{"formula": "rhenium triboride", "sg": "P-3m1, #164", "xc": "r2SCAN", "volume [Å³/atom]": 8.4}